Calculated properties

Formula & Symmetry & Method & Calculated minimum vertical gap between the valence and conduction bands [eV] & Calculated E_g (with SOC) [eV] \\
\hline
InBO2 & P-6m2 & HSE06 & 1.52 & 0.90 \\